DFT results

At the r2SCAN+rVV10 level, polar orthorhombic (Pca21) ZrO2 with Ta on 3.12% of the cation sites and N on 1.56% of the anion sites (stress-free, one quasi-random Zr31TaO63N cell, uniform polarization reversal through the tetragonal structure) (remark: not checked against measurements) shows a switching barrier of 42.4 meV per formula unit, an energy of the reversed state relative to the start, with the dopants left in place of 0.4 meV per formula unit and a spontaneous polarization (half the charge switched along c) of 53.5 μC/cm². At the r²SCAN level, the polar Pca2₁ phase of ZrO2 with 3.12 cat.% Te (stress-free, one quasi-random Zr31TeO64 cell, uniform polarization reversal with oxygen crossing the cation planes, through Pbcm) (remark: not checked against measurements) shows a switching barrier of 148.3 meV per formula unit, an energy of the reversed state relative to the start, with the dopants left in place of 0.0 meV per formula unit and a spontaneous polarization (half the charge switched along c) of 69.4 μC/cm². According to r²SCAN, lithium- and zirconium-codoped wurtzite GaN, with 4.17% and 8.33% of cation sites occupied, respectively (stress-free, one quasi-random Ga42Zr4Li2N48 cell, lowest unconstrained path found for polarization reversal in 48 formula units) (remark: not checked against measurements) has a switching barrier of 89.1 meV per formula unit. At the LDA level, polar Pca2₁ orthorhombic HfO2 ((001) film at -3% biaxial strain, uniform polarization reversal with the polar and spacer layers swapping roles) (remark: not checked against measurements) shows a switching barrier of 81.2 meV per formula unit and a spontaneous polarization (half the charge switched along c) of 65.1 μC/cm². At the r²SCAN level, wurtzite GaN with B on 16.7% of the cation sites ((0001) film at 0% biaxial strain, one quasi-random Ga40B8N48 cell, uniform polarization reversal through the layered hexagonal structure) (remark: not checked against measurements) shows a switching barrier of 397.0 meV per formula unit and an energy of the reversed state relative to the start, with the dopants left in place of 4.8 meV per formula unit. According to GGA-PBEsol, Pca2₁ HfO2 with 6.25% Lu on cation sites, compensated by vacancies on 1.56% of O sites (stress-free, one quasi-random Hf30Lu2O63 cell, uniform polarization reversal with the polar and spacer layers swapping roles) (remark: not checked against measurements; another path to the same state is lower) has a switching barrier of 95.8 meV per formula unit. According to r²SCAN, polar orthorhombic (Pca21) ZrO2 with Sc on 3.12% of the cation sites and F on 1.56% of the anion sites (stress-free, one quasi-random Zr31ScO63F cell, lowest unconstrained path found for polarization reversal in 32 formula units) (remark: not checked against measurements; its saddle is one of uniform reversal) has a switching barrier of 42.9 meV per formula unit. At the r2SCAN+rVV10 level, yttrium- and titanium-doped Pca2_1 Hf0.5Zr0.5O2 with the two dopants on 6.25% and 3.12% of the cation sites respectively and 1.56% of the O sites vacant for charge compensation (stress-free, one quasi-random Zr15Hf14Y2TiO63 cell, uniform polarization reversal through the tetragonal structure) (remark: not checked against measurements) shows a switching barrier of 33.7 meV per formula unit, an energy of the reversed state relative to the start, with the dopants left in place of 2.6 meV per formula unit and a spontaneous polarization (half the charge switched along c) of 48.4 μC/cm². According to GGA-PBEsol, Pca2₁ ZrO2 with 6.25% Co on cation sites, compensated by vacancies on 3.12% of O sites (stress-free, one quasi-random Zr30Co2O62 cell, uniform polarization reversal through the tetragonal structure) (remark: not checked against measurements; probably an upper bound) has a switching barrier of 23.4 meV per formula unit. According to HSE06 on r2SCAN+rVV10 geometries, Lu,Ta-codoped polar orthorhombic Hf0.5Zr0.5O2 (Pca2₁) with 6.25% Lu and 6.25% Ta on the cation sites (stress-free, one quasi-random Hf14Zr14Lu2Ta2O64 cell, lowest unconstrained path found for polarization reversal in 32 formula units) (remark: not checked against measurements; its saddle is one of uniform reversal) has a switching barrier of 49.6 meV per formula unit. According to LDA, w-Al0.75Sc0.25N:B with B at 8.33% of cation sites ((0001) film at +2% biaxial strain, one quasi-random Al32Sc12B4N48 cell, uniform polarization reversal through the layered hexagonal structure) (remark: not checked against measurements) has a switching barrier of 102.1 meV per formula unit and an energy of the reversed state relative to the start, with the dopants left in place of 3.6 meV per formula unit. According to r²SCAN, w-Al0.67Sc0.33N:La with La at 16.7% of cation sites ((0001) film at +1% biaxial strain, one quasi-random Al24Sc16La8N48 cell, uniform polarization reversal through the layered hexagonal structure) (remark: not checked against measurements) has a switching barrier of 219.6 meV per formula unit, an energy of the reversed state relative to the start, with the dopants left in place of 5.4 meV per formula unit and a spontaneous polarization (half the charge switched along c) of 89.8 μC/cm². At the GGA-PBEsol level, w-GaN:Dy with Dy at 16.7% of cation sites (stress-free, one quasi-random Ga40Dy8N48 cell, uniform polarization reversal through the layered hexagonal structure) (remark: not checked against measurements) shows a switching barrier of 339.1 meV per formula unit, an energy of the reversed state relative to the start, with the dopants left in place of 2.8 meV per formula unit and a spontaneous polarization (half the charge switched along c) of 121.0 μC/cm². At the HSE06 on r2SCAN+rVV10 geometries level, Pca2₁ Hf0.5Zr0.5O2 with 6.25% Ga on cation sites, compensated by vacancies on 1.56% of O sites ((001) film at -3% biaxial strain, one quasi-random Hf15Zr15Ga2O63 cell, uniform polarization reversal with oxygen crossing the cation planes, through Pbcm) (remark: not checked against measurements) shows a switching barrier of 121.8 meV per formula unit. At the r2SCAN+rVV10 level, Pca2₁ Hf0.5Zr0.5O2 with 6.25% Sc on cation sites, compensated by vacancies on 1.56% of O sites ((001) film at +1% biaxial strain, one quasi-random Hf15Zr15Sc2O63 cell, uniform polarization reversal with oxygen crossing the cation planes, through Pbcm) (remark: not checked against measurements) shows a switching barrier of 152.5 meV per formula unit, an energy of the reversed state relative to the start, with the dopants left in place of 2.7 meV per formula unit and a spontaneous polarization (half the charge switched along c) of 67.8 μC/cm². According to HSE06 on r2SCAN+rVV10 geometries, w-Al0.67Sc0.33N:Gd with Gd at 16.7% of cation sites (stress-free, one quasi-random Al24Sc16Gd8N48 cell, lowest unconstrained path found for polarization reversal in 48 formula units) (remark: not checked against measurements) has a switching barrier of 40.9 meV per formula unit.